DFT results

| formula | space group | system | theory | elastic shear modulus [GPa] | Young's modulus E [GPa] | experimental value |
|---|---|---|---|---|---|---|
| monoclinic Dy<sub>6</sub>TlS<sub>4</sub> | C2/m, monoclinic | - | DFT (r2SCAN) | 44 | 112 | - |
| monoclinic NbMgLaSrO<sub>6</sub> | Pc, monoclinic | ISPIN = 1 | DFT (r2SCAN) | 81.1 | 206 | - |
| Ba3MoN4 | Pbca | - | DFT (r2SCAN) | 22 | 56 | - |
| tetragonal AgPdMg<sub>2</sub> | P4/mmm, tetragonal | - | DFT (r2SCAN) | 31 | 84 | - |
| Zn4Cr3Sb(P2O7)4 | P1 | - | r2SCAN+U | 38 | 98 | - |
| orthorhombic Ag<sub>5</sub>Sb | Cmmm, orthorhombic | - | r2SCAN+rVV10 | 26 | 73 | - |
| tetragonal Al<sub>11</sub>Ti<sub>5</sub> | I-4m2, tetragonal | - | DFT (r2SCAN) | 87 | 210 | - |
| rhombohedral Ta<sub>2</sub>Ti<sub>2</sub>C<sub>3</sub> | R-3m, rhombohedral | - | DFT (r2SCAN) | 184 | 446 | - |
| Sm3Cu4Ge4 | Immm | - | DFT (r2SCAN) | 67 | 166 | - |
| Sr2CuInO3S | P4/nmm | - | DFT (r2SCAN) | 39 | 103 | - |
| tetragonal IrNi<sub>2</sub> | I4/mmm, tetragonal | - | DFT (r2SCAN) | 122 | 314 | - |
| trigonal Cd<sub>7</sub>Dy<sub>2</sub> | P-3m1, trigonal | - | DFT (r2SCAN) | 19 | 52 | - |
| Cs8K8Pb15IrCl48 | P1 | - | r2SCAN+rVV10 | 8 | 21 | - |
| tetragonal MnTiSb | P4/nmm, tetragonal | - | DFT (r2SCAN) | 42 | 110 | - |
| rhombohedral Sc<sub>3</sub>SbTe<sub>2</sub> | R-3m, rhombohedral | - | DFT (PBEsol) | 38 | 98 | - |
| monoclinic RhNiP<sub>6</sub> | C2/m, monoclinic | - | DFT (r2SCAN) | 90 | 222 | - |
| Hf3InN | Cmcm | - | DFT (PBEsol) | 83 | 210 | - |
| monoclinic Gd<sub>2</sub>GeB<sub>2</sub>O<sub>8</sub> | P2<sub>1</sub>/c, monoclinic | - | DFT (r2SCAN) | 68 | 174 | - |
| tetragonal Cu<sub>6</sub>CeSi<sub>2</sub> | P4/mmm, tetragonal | - | DFT (r2SCAN) | 59 | 153 | - |
| AlMo<sub>2</sub>C MAX phase | P6<sub>3</sub>/mmc, hexagonal | - | DFT (r2SCAN) | 129 | 322 | - |
| η-carbide Cr<sub>3</sub>Nb<sub>3</sub>C | - | - | DFT (r2SCAN) | 133 | 340 | - |
| Sc3Ni6Zn2 | Im-3m | - | r2SCAN+rVV10 | 66 | 168 | - |
| ZnAl2O4 spinel | Fd-3m | - | r2SCAN+rVV10 | 110 | 282 | shear modulus 95.1 GPa (gahnite, Voigt-Reuss-Hill average, Brillouin scattering), Young's modulus 230 GPa (ceramic) |
| Mn23B6 | Fm-3m | - | DFT (r2SCAN) | 99 | 225 | - |